Simulation summary

1. H_i point defect near the interface of a-Al2O3 on a-SiO2, host a-Al2O3, depth from interface 1: 3.0 Å, bonded neighbors: 1 O at q = +1, 2 Al at q = -1: HSE06 (remark: one site in one model; its depth differs with its charge; this method missed its lab check) transition level above valence band of amorphous Al2O3 (+1/-1) 3.77 eV, transition level below conduction band of amorphous Al2O3 (+1/-1) 1.66 eV, transition level above valence band of amorphous SiO2 (+1/-1) 4.29 eV, transition level below conduction band of amorphous SiO2 (+1/-1) 3.18 eV
2. a-SiBCN (8 at.% H, Si28B24N54C8H10 supercell), reaction B-N + CH3OH → B-OCH3 + H-N of one molecule with one B-N bond, at one 1.51 Å bond picked as typical, with the attacked B bonded to 2 N and 1 C, and the leaving N to 1 B and 2 Si at angles of 124° and 140° to the bond, at the transition state: r²SCAN+rVV10 (remark: the glass is a bond-switching model; the attacked bond doesn't fully break) Bader charge of the attacked B 2.20 e, Bader charge of the leaving N -2.13 e, Bader charge of the molecule's O -1.31 e, Bader charge of the transferred H 0.60 e
3. am-Ga2O3, O atom (bonded to 2 Ga; 3.79 Å from the defect) at interstitial H (charge +1; as a hydroxyl; nearest metals Ga at 2.4 Å, Ga at 2.7 Å, Ga at 3.1 Å, Ga at 3.3 Å and Ga at 3.3 Å): HSE06 on r²SCAN geometries (remark: such values missed their lab check; a learned potential made the glass) quadrupole coupling C_Q of ¹⁷O -6.37 MHz
4. P on Ta's site in amorphous Ta50N32O18, mean over sites: r2SCAN (remark: a learned potential made the glass) Bader charge of P -0.38 e, Bader volume of P 15.7 Å³, magnetic moment of P 0 μB, distance from P to its nearest atom 1.91 Å
5. gas-phase insertion reaction of SiF2 with Si(CH3)4 giving CH3Si(CH3)2SiF2CH3: PBE0-D3(BJ)//ωB97X-D3(BJ) reaction enthalpy at 298 K -150.6 kJ/mol
6. reaction Rh(CH2CHCH2)(CO)2* → Rh(CH2CCH2)(CO)2* + H* on Si-terminated MnP-type RhSi(011) (axes b < a < c) precovered with 3.8 CH2CHCH2 per nm², supercell area of 1.58 nm²: RPBE//rev-vdW-DF2 (remark: the layer has a lower arrangement that the search missed; the surface itself rearranges; the barrier may be too low, as DFT didn't follow the whole path; the reactant is unbound in this method, so this means little) activation barrier from the adsorbed reactant 1.33 eV
7. Si3N4 on (111) silicon, Si atom (bonded to 3 N at 1.66 to 1.72 Å; 3.4 Å from the defect's centre; 4.1 Å into the amorphous Si3N4 from the other interface) at an N vacancy (charge +1; 4.2 Å into the amorphous Si3N4 from the interface) in a stack: HSE06 (remark: one small model of the interface; atoms move off their sites) intrinsic-atomic-orbital (IAO) charge of Si (ground state) 1.55 e
8. hydroxylated monoclinic HfO2(001), with 7.6 bridging OH per nm², Cl atom (in Cl5Si2; bonded to Si; Cl-Si 2.04 Å; one of 2 alike) of the adsorbed product of the step O-H* + Si2Cl6 → O-Si(SiCl3)Cl2* + HCl (SiCl3 = trichlorosilyl), coverage 0.95 per nm²: r²SCAN+rVV10 (remark: the product may have lower forms) height above the adsorbate-free surface's top heavy atom 4.2 Å
9. reaction HMe-amd* → Me-amd* + H* on Ni/Si-terminated NiSi(010) (axes b < a < c), HMe-amd: N,N'-dimethylacetamidine, Me-amd: N,N'-dimethylacetamidinate: optB88-vdW//rev-vdW-DF2 (remark: the same calculation in rev-vdW-DF2 missed its lab check) activation barrier from the adsorbed reactant 0.91 eV, energy of the transition state relative to the gas-phase reactant -1.43 eV
10. a-InGaZnO (In:Ga:Zn = 5:1:3), In atom (bonded to 5 O and 1 H; to 5 O without the defect; 1.94 Å from the defect) at an O vacancy holding two H (charge 0; as two H on metals; the missing O was bonded to 2 In and 2 Zn; nearest metals In at 2.1 Å, Zn at 2.3 Å, In at 2.4 Å, Zn at 2.6 Å and Zn at 3.7 Å): LAK on r²SCAN geometries (remark: such values missed their lab check, which had only other elements; a learned potential made the glass) quadrupole coupling C_Q of ¹¹⁵In 190 MHz
11. nitrided SiO2 on 4H-SiC(11-20), interstitial H (charge -1; 3.8 Å into the 4H-SiC from the interface; nearest its centre are H at 0.0 Å, Si at 1.8 Å and Si at 1.8 Å) in a stack: PBEsol on HSE06 geometries (remark: atoms' shifts narrowly missed their lab check; one small model of the interface) initial-state Si 2p binding-energy shift caused by the defect (mean over 3 atoms 1.8 Å from the defect's centre) -0.50 eV, initial-state Si 2p binding-energy shift caused by the defect (one atom 1.9 Å from the defect's centre) -0.51 eV, initial-state C 1s binding-energy shift caused by the defect (mean over 3 atoms 2.2 Å from the defect's centre, the lower in value of 2 sorts there) -0.62 eV, initial-state C 1s binding-energy shift caused by the defect (mean over 3 atoms 2.2 Å from the defect's centre, the higher in value of 2 sorts there) -0.59 eV, initial-state Si 2p binding-energy shift caused by the defect (mean over 2 atoms 3.5 Å from the defect's centre) -0.48 eV, initial-state N 1s binding-energy shift caused by the defect (one atom 3.6 Å from the defect's centre) -0.44 eV
12. gas-phase protolysis Ir(MeCp)(chd) + HBr → Ir(chd)Br + MeCpH, MeCpH: 1-methylcyclopentadiene, chd: 1,3-cyclohexadiene: ωB97X-D3(BJ) Ir-C distance (reacting bond in the first reactant) 2.18 Å, Ir-C Mayer bond order (reacting bond in the first reactant) 2.12, Hirshfeld charge on the Ir in the first reactant 0.15 e, H-Br distance (reacting bond in the second reactant) 1.42 Å, H-Br Mayer bond order (reacting bond in the second reactant) 0.99
13. amorphous In-Zn-O with In:Zn = 1:1, O atom (bonded to 3 In and 1 Zn; 2.61 Å from the defect) at an O vacancy (charge +2; the missing O was bonded to 4 In; nearest metals In at 2.6 Å, In at 2.7 Å, In at 2.7 Å, In at 2.8 Å and Zn at 3.4 Å): r2SCAN (remark: such values missed their lab check; a learned potential made the glass; includes a lasting rearrangement of the glass) quadrupole coupling C_Q of ¹⁷O -2.84 MHz, field-gradient asymmetry η 0.39
14. 2H-Se2W, substitutional N impurity at the Se site, M_tot = 1 μ_B at q = 0, M_tot = 0 μ_B at q = -1: r2SCAN (remark: this method missed its lab check) transition level above valence band (0/-1) 0.23 eV, transition level below conduction band (0/-1) 0.85 eV
15. HfO4Si (I4_1/amd, #141), Si–Ti complex (Si_Hf–Ti_Hf), charge -1, spin 1/2, about Cs symmetry, nucleus: Hf with 8 O at 2.13 to 2.33 Å, 3.47 Å from the atom with the most spin: DD-PBE0 on HSE06 geometries net spin on the atom (in its Voronoi cell) 0.003 electrons
16. Ni2Al3 (P-3m1), interstitial Ar, most stable site, Ar next to 4 Al and 1 Ni, host Al/Ni displaced off the lattice sites, Ar taken from Ar gas: r2SCAN (remark: not checked against measurements) solution energy (without zero-point energy) 6.78 eV, solution energy (with zero-point energy) 6.82 eV
17. amorphous In-Zn-O with In:Zn = 2:1, O atom (bonded to 3 In and 1 Zn; 3.85 Å from the defect) at interstitial H (charge +1; as a hydroxyl; nearest metals In at 2.7 Å, In at 2.8 Å, Zn at 2.8 Å, In at 2.9 Å and In at 3.1 Å): LAK on r²SCAN geometries (remark: such values missed their lab check; a learned potential made the glass) quadrupole coupling C_Q of ¹⁷O 1.11 MHz
18. 2-atom Fe nanocluster on the (101) face of α-cristobalite SiO2 carrying 2.4 Me3SiO groups/nm² and 2.4 OH groups/nm², adsorbed without reacting with the surface: HSE06+D3(BJ)//r²SCAN+rVV10 (remark: the same calculation in r2SCAN+rVV10 missed its lab check; may include a change of the surface itself; an atom lies within the surface; rests on an intact structure that is metastable against reacting with the surface; the flat form isn't level) energy of the heaped or upright form less the flat-lying form 0.07 eV
19. SnS-type monolayer PbGeS2 with Ge and S in the upper half and Pb and S in the lower half, polar shift rotated to zigzag, polar-phase lattice parameters: r²SCAN+rVV10 (remark: not checked against measurements) energy relative to the polar form 208.79 meV per 4-atom cell
20. Nb (Im-3m, #229), Ti-O pair (Ti on Nb's site and interstitial O), supercell of 108 sites, pair distance 3.69 Å, 2 shared host neighbours, O with 6 neighbouring Nb: RPBE on rescaled r²SCAN geometries (remark: not checked against measurements) binding energy (positive if they attract) 0.003 eV
21. clean β-Si3N4(10-10) surface, C atom (bonded to 2 H, C and Zn; C-C 1.53 Å, C-Zn 1.99 Å) of intact adsorbed ZnEt2, at a coverage of 0.76/nm²: PBEsol ΔSCF on r²SCAN+rVV10 geometries (remark: not checked against measurements; at best metastable, as a reacted form is lower) core-level C 1s binding-energy shift (relative to C bonded to 2 H, C and Zn in gaseous ZnEt2) -1.60 eV
22. short-circuited TaN(111)/Hf0.5Zr0.5O2(001)/TaN(111) capacitor with a polar Pca2_1 film and Ta-terminated electrodes, 8 cation planes thick, ordered alloy, rock-salt TaN strained to fit the film, abrupt single-domain model, polarization counted from cubic fluorite, with 1/2 O removed and 1/2 F added for each outermost cation at its top interface: RPBE on r²SCAN+rVV10 geometries (remark: not checked against measurements; an electrode reconstructed; such voltages were far off in lab checks, mostly with the wrong sign) built-in voltage (top electron barrier minus bottom, at zero displacement field) 0.06 V
23. Si–Si bond cleavage by aqueous NH2O⁻ at the (100)-like SiH2-Si edge site of the H-terminated Si10 cage cluster, 3 added explicit waters, c(etchant) = 1 mol/L, along the associative path: r²SCAN-D4/SMD//B3LYP-D4 (remark: this method missed its lab check) Gibbs energy of the fourth transition state relative to the separated reactants (H transfer, 25 °C) 48.0 kJ/mol, Gibbs energy of the product complex relative to the separated reactants (25 °C) -36.5 kJ/mol
24. As2Se3 in non-crystalline form, one CH4 molecule, at the bottleneck of one simulation cell, centered 2.2 Å from the nearest atom of the unperturbed glass, shortest guest–host contact H···As 2.57 Å: r²SCAN on r²SCAN+rVV10 geometries (remark: not checked against measurements; a learned potential made the glass; one of the path's saddles is unconfirmed, so the barrier may be too low; a lower path may be missing) barrier to permeation (highest point of the easiest path through the glass, relative to the free gas) 1.42 eV, barrier to diffusion (highest point of the easiest path through the glass, relative to the lowest site) 1.25 eV